DFT-r2SCAN run on CrTaF6 [I4/mmm], (112) surface, ending in half a plane of F over F finished: E_CBM − E_SS (lowest unoccupied surface state) = 0.25 eV, average surface stress (f_xx + f_yy)/2 (positive in tension) = 0.3 N/m
DFT-r2SCAN run on ZnSe [F-43m], Mn migration by the interstitial mechanism, zinc-blende, charge +1, unpaired electrons: 4 finished: energy barrier for three-dimensional migration = 0.37 eV
DFT-r2SCAN run on CrNb2B2 [P4/mbm], (201) surface, terminated by B over Nb finished: specific surface energy = 3.14 J m-2
DFT-HSE06 run on Li4CaB2O6 [Pnnm], H_i finished: (+1/−1) thermodynamic transition level above the valence band edge = 3.87 eV, (+1/−1) thermodynamic transition level below the conduction band edge = 2.82 eV
DFT-r2SCAN run on Rh2LaCaN2 [P-4m2], (101) surface, terminated by Ca over RhN2 finished: electron work function = 2.69 eV
r2SCAN with HSE06 band edges run on RuPS [P21/c], Br on S's site finished: emission FWHM at 300 K for hole capture in charge state 0 = 0.26 eV
r2SCAN+rVV10 run on Ge2Se3 [R-3m] finished: monolayer thickness t (top to bottom atomic plane) = 6.25 Å, relaxation strain of the exfoliated layer = -0.2 %, interlayer d-spacing of the bulk = 9.26 Å, shortest interatomic distance between layers = 3.69 Å
r2SCAN with HSE06 band edges run on Ti2BaF10 [C2/c], V_F, Wyck. 8f, x/a = 0.08, y/b = 0.36, z/c = 0.55 (remark: further charges may be stable; Its formation energy is below zero at every Fermi level, so either the crystal takes up this defect in bulk, or a competing phase that would limit it isn't listed) finished: zero-phonon transition energy for hole capture by the q = 0 defect = 4.35 eV, lattice reorganization energy λ (h⁺ capture, initial q = 0) = 1.47 eV, average phonon energy for hole capture in charge state 0 = 63 meV, HR factor S, lower limit (h⁺ capture, charge state 0) = 23.2, classical hole capture barrier from the configuration coordinate diagram (initial charge 0) = 1.41 eV, luminescence peak if a centre of charge 0 captures a hole radiatively = 2.88 eV
DFT-r2SCAN run on ReMg3H7 [P6_3/mmc], (10-10) surface, terminated by Mg2H3 over 4 H, from the bulk band edges finished: EA = 1.30 eV
r2SCAN with HSE06 band edges run on Ag2SrSiS4 [I222], V_Ag (remark: Its formation energy is below zero at every Fermi level, so either the crystal takes up this defect in bulk, or a competing phase that would limit it isn't listed) finished: acceptor ionization energy (0/−1) = 0.04 eV, (0/−1) thermodynamic transition level below the conduction band edge = 1.67 eV
DFT-r2SCAN run on BaSr2MgSi2O8 [P-3m1] finished: mean atomic volume = 13.1 Å^3/atom
DFT-HSE06 run on huntite (CaMg3C4O12), (01-12) surface, terminated by half a layer of O over MgC, half a layer of O and O, from the bulk band edges finished: E_vac − E_VBM = 7.60 eV
r2SCAN+rVV10 with HSE06 band edges run on WMoS4 [Amm2], Nb on Mo's site, in the growth that favours it most finished: charge-state 0 formation energy (E_F at the VB maximum) = 0.28 eV, charge-state -1 formation energy (E_F at the VB maximum) = 0.38 eV
DFT-HSE06 run on SrAs2O6 [P63/mcm], (10-10) surface, ending in 2 O over As, from the bulk band edges finished: E_vac − E_VBM = 9.96 eV
DFT-r2SCAN run on KLYF [P2_1/c], (11-1) surface, terminated by 2 F over K, from the bulk band edges finished: E_vac − E_VBM = 7.93 eV
r2SCAN+rVV10 with HSE06 band edges run on AlInMgTe4 [I-4], N_Te (remark: further charges may be stable) finished: photoluminescence linewidth at 300 K for recombination of a conduction-band electron with the defect in charge state 0 = 0.30 eV
DFT-HSE06 run on Zn2Ba2O2TeSe [P3m1], (10-10) surface, terminated by half a layer of Zn2O2 over BaTe, from the bulk band edges finished: E_vac − E_VBM = 4.56 eV
r2SCAN with HSE06 band edges run on Al2GaP3 [Cc], Si_Al, Wyckoff 4a (0.5, 0.08, 0.5), at the chemical potential limit that most favors the defect finished: charge-state +1 formation energy (E_F at the VB maximum) = -1.19 eV, charge-state 0 formation energy (E_F at the VB maximum) = 1.06 eV, charge-state -1 formation energy (E_F at the VB maximum) = 3.86 eV
DFT-r2SCAN run on MgAg2SiSe3S [Cm], (001) surface, terminated by half a layer of Ag over 2 Se and, on the other side, terminated by half a layer of Ag over Se finished: mean surface excess energy per unit area = 0.31 J m-2, mean tensile surface stress τ (in-plane average) = -0.2 N/m
DFT-r2SCAN run on D019 GaTi3, (10-10) surface, terminated by TiGa over 2 Ti finished: average surface stress (f_xx + f_yy)/2 (positive in tension) = 2.6 N/m
r2SCAN with HSE06 band edges run on ErMoO4Cl [C2/m], S on Cl's site finished: number of unpaired spins in charge state +3 = 0.00, number of unpaired spins in charge state +2 = 1, number of unpaired spins in charge state +1 = 0.00, number of unpaired spins in charge state 0 = 1, number of unpaired spins in charge state -1 = 0.00
DFT-r2SCAN run on Pt2Y3Si2 [Cmcm], (010) surface, terminated by 2 Y (out of Y2Pt) over Pt (out of Y2Pt) and 2 Si finished: electron work function = 2.50 eV
DFT-r2SCAN run on eta2-AlCu [C2/m], V_Cu^0, under Cu-rich conditions, 4i site with fractional coordinates 0.11, 0, 0.45 finished: formation energy E_f = 0.88 eV
DFT-r2SCAN run on Ag4Mg2ScY [R-3m], (0001) surface, terminated by half a layer of Ag over Y finished: electron work function = 3.18 eV